crystal	space group	case	method	remark	result
amorphous In-Ga-O with In:Ga = 1:5	-	Ga atom (bonded to 6 O; 3.49 Å from the defect) at an O vacancy holding one H (charge -1; as H on metal; the missing O was bonded to 1 In and 2 Ga; nearest metals In at 1.8 Å, Ga at 2.0 Å, Ga at 2.2 Å, Ga at 3.3 Å and Ga at 3.5 Å)	LAK on r2SCAN geometries	such values missed their lab check; a learned potential made the glass; metals trap two of the electrons, and in HSE06 such forms are almost never as stable as charge +1	⁷¹Ga quadrupole coupling C_Q (eQV_zz/h) -29.2 MHz
amorphous Ga2O3	-	O atom (neighbours Ga at 1.76 Å (which has 4 O), Ga at 1.90 Å (4 O), Ga at 2.05 Å (6 O); 3.6 Å from the defect) at an O vacancy with one H 2.3 Å away (charge -1; as H on metal; the missing O was bonded to 3 Ga; the metals nearest to the vacant site are Ga at 1.0 Å, Ga at 1.7 Å, Ga at 3.0 Å, Ga at 3.5 Å and Ga at 3.6 Å)	r2SCAN ΔSCF	not checked against measurements; a learned potential made the glass; metals trap two of the electrons; includes a lasting rearrangement of the glass; without the cell's charged background, about 0.2 eV higher per unit of positive charge	core-electron binding energy shift ΔCEBE of O 1s from the O mean in the defect-free film -0.71 eV
HZO	#7	germanium-on-hafnium substitution, M_tot = 0 μ_B at q = 0, M_tot = 1 μ_B at q = -1	DD-r2SCAN	one charge is never the lowest (negative U); one vibration describes it poorly; the host also self-traps holes; such values missed their lab check	spectral width of the emission at T = 0 K (h⁺ capture, initial q = -1) 0.48 eV
amorphous Ga-Zn-O with Ga:Zn = 1:5	-	Zn atom (bonded to 4 O; 3.46 Å from the defect) at an O vacancy (charge +2; the missing O was bonded to 1 Ga and 3 Zn; nearest metals Zn at 1.8 Å, Zn at 2.1 Å, Zn at 2.3 Å, Ga at 2.5 Å and Zn at 3.2 Å)	LAK on r2SCAN geometries	such values missed their lab check; a learned potential made the glass	C_Q (e²qQ/h) of ⁶⁷Zn 23.1 MHz
one calcium atom on an unsupported 1H-WS2 monolayer with two neighbouring sulfur vacancies on the upper side	-	-	r2SCAN+rVV10	this method missed its lab check; at its deepest site the atom has taken the place of one S, which it pushed off	E_b at the lowest-energy site, relative to the free atom (positive = bound) 3.98 eV; energy relative to bulk Ca at its deepest site -1.74 eV; energy of the most strongly bound site measured from the adatom state on the pristine sheet -2.76 eV
reaction Al(CH3CH(CH2)CH3)3* + CuI* → Al(CH3CH(CH2)CH3)3I* + Cu* on Al/Cu-terminated η2-CuAl(001) (axes b < c < a)	-	-	harmonic transition-state theory on optB88-vdW//rev-vdW-DF2	the same calculation in rev-vdW-DF2 missed its lab check on barriers; only an estimate, as no saddle converged	log10 of the reverse reaction rate per site in s⁻¹ at unit coverages and 300 °C 11.7
amorphous TiSi2O6	-	one NH3 molecule, at one cell's bottleneck, in a ring of 3 Ti, 3 Si and 6 O atoms, centred 1.84 Å from the nearest atom of the undisturbed glass, closest contact H to O 2.00 Å, at the transition state	r2SCAN+rVV10	a learned potential made the glass	ω_harm of the guest (highest mode, fixed host) 3610 cm-1; 2nd highest harmonic eigenfrequency of the guest with the glass immobilised 3560 cm-1; 3rd highest harmonic vibrational wavenumber of the guest in the rigid glass 3460 cm-1; 4th highest harmonic frequency of the guest (host atoms fixed) 1660 cm-1; 5th highest harmonic frequency of the guest (host atoms fixed) 1610 cm-1; 6th highest harmonic frequency of the guest (host atoms fixed) 1230 cm-1
reaction Sc(N(CH3)2)3* → Sc(CH3NCH2)(N(CH3)2)2* + H* on Al/Sc-terminated Al3Sc(111) precovered with 6.9 CH3 per nm²	-	surface cell area 2.03 nm²	optB88-vdW//rev-vdW-DF2	the same calculation in rev-vdW-DF2 missed its lab check on clean surfaces' barriers	activation energy (E_a) relative to the adsorbed reactant state 1.32 eV; transition-state level on the energy profile, with the gas-phase reactant as zero -0.17 eV
aluminum	#225	molybdenum on a lattice site	RPBE on r2SCAN geometries	not checked against measurements	solution energy of Mo relative to bulk Mo -0.69 eV
bare (0001)-oriented cobalt surface	-	Mo atom (in C5MoO5; bonded to 5 C, and to 3 Co of the surface) of the adsorbed product of the step Mo(CO)6 → Mo(CO)5* + CO*, surface coverage 1.19 nm⁻²	PBEsol ΔSCF on r2SCAN+rVV10 geometries	not checked against measurements; the product may have lower forms; less sure for a transition metal in a compound	Mo 3d5/2 core-level shift vs. Mo bonded to 6 C in gaseous molybdenum hexacarbonyl (adsorbate-free surface work function added) -2.07 eV
first intermediate in the aqueous cleavage of the Si-N bond of Si(NHSiH3)2F-NHSiH3 (a cluster model of silicon nitride) by water (helped by acetic acid)	-	3 further explicit waters, etchant at 1 mol/L, associative path; at this point: adduct	ωB97M-V/SMD//B3LYP-D4	-	Wiberg bond index of the Si–N bond to the leaving group 0.72; central Si atomic charge (IAO) 1.77 e; partial charge on the leaving nitrogen from intrinsic atomic orbital analysis -1.16 e; Wiberg bond order of the new Si–O bond 0.39
an adlayer of CH3O on Rh(100)	-	1.16 nm² cell	optB88-vdW//rev-vdW-DF2	the surface itself rearranges; at best metastable in rev-vdW-DF2; a forced packing, past saturation	E_f/adsorbate (mean) at 12.0 per nm², gas references CH4, H2O and H2 1.59 eV
reaction SiCl* → Cl* + Si* on Si-terminated NiSi2(111) precovered with 15.6 Si per nm²	-	surface cell area 1.15 nm²	rev-vdW-DF2	this method missed its lab check on clean surfaces' barriers; the surface itself rearranges; the barrier may be too high, as the path starts above the reactants' lowest state	activation energy (E_a) relative to the adsorbed reactant state 0.88 eV; E_a of the reverse step, with the products adsorbed apart as the reference 0.74 eV
amorphous HfSiO4	-	reaction Hf-O + CH3OH → Hf-OCH3 + H-O of one molecule with one Hf-O bond, at one 1.87 Å bond picked for a low product, with the attacked Hf bonded to 6 O, and the leaving O to 2 Hf at an angle of 149° to the bond	PBE0-D3(BJ) on r2SCAN+rVV10 geometries	the same calculation in r2SCAN+rVV10 missed its lab check on reaction energies; a learned potential made the glass; other bonds change too; the search is unsure in glasses with a metal; the attacked bond doesn't fully break	ΔE_r with respect to the isolated gas molecule and the empty glass host (exothermic if < 0) -1.35 eV
aqueous etch step in which the Si-O bond of the Ti-silicate cluster SiF3-OTi(OH)3 is acid-hydrolyzed with H3O⁺	-	associative pathway, 3 additional explicit waters, etchant concentration 1 mol/L	LC-ωPBE-D3(BJ)/SMD//B3LYP-D4	this method missed its lab check; the change with temperature is unreliable; the metal has fewer neighbors than in many solids, so may react far more easily than its film; the metal may hold too few waters; forms with a further bridge, which can be much lower, were left out	decadic logarithm of the Eyring–Polanyi rate per bond in s⁻¹ at 80 °C with etchant at 1 mol dm⁻³ 5.7; decadic logarithm of the Eyring–Polanyi rate per bond in s⁻¹ at 160 °C with etchant at 1 mol dm⁻³ 5.1
1L-PtS2 on polar 1L-CuGaP2Se6	-	√3×√3 PtS2 on the Cu side of the 1×1 polar layer, rotated 30°, polar layer strained to match and polarized toward the interface	optB86b-vdW	not checked against measurements; the polarity is only the starting one, as the polar layer doesn't keep both	ΔE_v (PtS2 edge minus polar-layer edge) -0.933 eV; valence band maximum of PtS2 relative to the vacuum level below the polar layer -5.939 eV; ΔE_C (PtS2 − polar layer) 0.054 eV; vacuum-aligned CBM of PtS2 (vacuum reference below the polar layer) -4.285 eV
a-InGaZnO (In:Ga:Zn = 1:1:4)	-	Zn atom (bonded to 4 O; 2.19 Å from the defect) at an O vacancy (charge +2; the missing O was bonded to 4 Zn; nearest metals Zn at 1.9 Å, Zn at 2.0 Å, Zn at 2.2 Å, Zn at 2.5 Å and Zn at 3.4 Å)	HSE06 on r2SCAN geometries	such values missed their lab check; a learned potential made the glass; includes a lasting rearrangement of the glass	C_Q (e²qQ/h) of ⁶⁷Zn 31.4 MHz
aqueous [Te(H2PO4)(OH)3(H2O)]	-	square pyramidal, singlet, ligand bound by 1 phosphoryl O, protonated at phosphoryl O ×2; ligand, in any protonation state: phosphate	B3LYP-D4/C-PCM with 12 explicit outer waters	-	average distance from tellurium to the bound phosphoryl oxygen 2.250 angstrom; Te–O(H) bond length (avg.) 1.990 angstrom; mean Te–O(H2O) bond length 2.613 angstrom; number of solute–outer water hydrogen bonds with the solute as donor 5; hydrogen-bond number N_HB (donor: outer waters, acceptor: solute) 5
bilayer of BiTeBr (Te-Bi-Br from the bottom) in AbC CbA stacking	-	site order: bottom to top, uppercase = anion	HSE06-D3(BJ) on r2SCAN+rVV10 geometries	not checked against measurements	Δφ (electrostatic potential in vacuum, above minus below) -1712.1 mV
A-lanthana	-	manganese-on-lanthanum substitution, charge +1, spin 3/2, about Cs symmetry, nucleus: La with 7 O at 2.32 to 2.71 Å, 3.36 Å from the atom with the most spin, mean of 3 alike	DD-PBE0 on HSE06 geometries	this charge is never the stable one	Voronoi atomic spin population ρ 0.004 electrons
Si–O bond cleavage by aqueous F⁻ in the low-k organosilicate cluster model Si(CH3)(OH)2-OSiH3	-	associative path, 1 extra explicit water, 1 M etchant	PBE0-D3(BJ)/SMD//B3LYP-D4	this method missed its lab check; with so few waters the barrier may be far off	overall free-energy barrier ΔG‡ (25 °C, largest climb from the reactants or any earlier minimum) 46.3 kJ mol⁻¹; decadic logarithm of the Eyring–Polanyi rate per bond in s⁻¹ at 25 °C with etchant at 1 mol dm⁻³ 4.7
a-InGaZnO (In:Ga:Zn = 3:2:1)	-	In atom (bonded to 5 O at 2.01 to 2.35 Å), undefected host, quenched structure no. 4	HSE06 on r2SCAN geometries	such values missed their lab check, which had only other elements; a learned potential made the glass	¹¹⁵In quadrupolar coupling constant C_Q 92 MHz
O vacancy with added 2 F near the interface of SiO2 on relaxed Si0.5Ge0.5(001)	-	distance from interface 1 into the amorphous SiO2: 0.0 Å	HISS	one site in one model; not checked against measurements	passivation energy gain relative to 2 free F atoms (positive = bound), for charge 0 both with and without the added atoms 9.85 eV; binding energy w.r.t. 2 gas-phase F atoms (positive when bound), Fermi level at the valence band edge of Si0.5Ge0.5 9.85 eV; binding energy vs. 2 free F atoms (bound if > 0), Fermi energy at the centre of the Si0.5Ge0.5 gap 9.85 eV; binding energy relative to 2 free F atoms (positive if bound), Fermi level at the CBM of Si0.5Ge0.5 9.85 eV
SiH2I2* → SiHI2* + H* on I-precovered, Si-terminated tetragonal MoSi2(112) (5.6 I/nm²)	-	surface cell area 1.24 nm²	harmonic transition-state theory on rev-vdW-DF2	this method missed its lab check on clean surfaces' barriers; the surface itself rearranges; the layer rearranges into a higher form than its reference, and a lower one may exist; the barrier may be far too high, as the path may not begin at the reactant's lowest pose; the search may have missed a lower arrangement of the layer	log10 of the reverse reaction rate per site in s⁻¹ at unit coverages and 300 °C 2.6
Ga7AlAs8	#216	indium-on-aluminum substitution, ordered alloy	HSE06 hybrid DFT	-	only thermodynamically stable charge state 0.00 e
the reaction SiH3CH3* → SiH2CH3* + H* on Co/Si-terminated CoSi(100) precovered with 1.3 iPr-amd per nm²	-	1.56 nm² cell, iPr-amd: N,N'-diisopropylacetamidinate	harmonic transition-state theory on optB88-vdW//rev-vdW-DF2	the same calculation in rev-vdW-DF2 missed its lab check on clean surfaces' barriers	log10 of the reverse reaction rate per site in s⁻¹ at unit coverages and 300 °C 8.4; log10(reaction probability per collision from the gas) at 300 °C, site blocking by the layer ignored 0.0
CF2/α-quartz SiO2(0001) (9.7 F nm⁻²)	-	molecularly adsorbed at 0.70 per nm²	RPBE-D3//r2SCAN+rVV10	not checked against measurements; at best metastable, as a reacted form is lower in r2SCAN+rVV10	adsorption energy (negative if bound) -0.11 eV
wurtzite AlN with Zn on 16.7% of the cation sites and Ti on 16.7% of the cation sites	-	(0001) film at 0% biaxial strain, one quasi-random Al32Zn8Ti8N48 cell, lowest unconstrained path found for polarization reversal in 48 formula units	r2SCAN+rVV10	-	transition-state volume per cation 22.04 Å³; lattice parameter ratio c/a of the transition-state structure 1.607; theoretical band gap (at the transition state) 1.41 eV
Si2H6 on NH2/H-terminated Si(100)-(2×1), one of each per dimer, with the NH2 groups all on one side of the dimer row	-	molecularly adsorbed at 0.85 per nm²	ωB97M-V//r2SCAN+rVV10	not checked against measurements; at best metastable, as a reacted form is lower in r2SCAN+rVV10	adsorption energy (negative if bound) -0.39 eV
monoclinic hafnia	-	pair made of a tungsten-on-hafnium substitution and a tin-on-hafnium substitution, charge 0, spin 1, about C1 symmetry, nucleus: Hf with 7 O at 2.04 to 2.25 Å, 3.41 Å from the atom with the most spin	PBEsol on HSE06 geometries	hardly checked against measurements for such a metal; the isotropic part lacks core polarization	Hf-177 isotropic HFCC 7.19 MHz; ¹⁷⁷Hf anisotropic hyperfine parameter b (A∥ = a + 2b) 0.22 MHz
magnesia	#225	pair made of a nitrogen-on-oxygen substitution and a fluorine-on-oxygen substitution, charge +1, spin 1/2, about C2 symmetry, nucleus: O with 6 Mg at 2.09 to 2.12 Å, 2.97 Å from the atom with the most spin, mean of 2 alike	r2SCAN on HSE06 geometries	-	oxygen-17 quadrupole coupling constant (QCC) -0.46 MHz; Voronoi atomic spin population ρ 0.030 electrons
O-site vacancy near the SiO2 (nitrided)/SiC (4H, polar faces) interface	-	0.6 Å into the amorphous SiO2 from interface 2, the C face, (000-1), of 4H-SiC against nitrided SiO2, total charge +1, reaction: among the atoms of Si-H-C, a step that breaks C-H and forms C-Si and O-H	r2SCAN + harmonic transition-state theory	one path at one site in one model; a more direct path may be much lower; only H's modes are counted; no tunnelling; not checked against measurements	H/D KIE for the forward step at 125 °C 2.7; H/D KIE for the forward step at 400 °C 2.0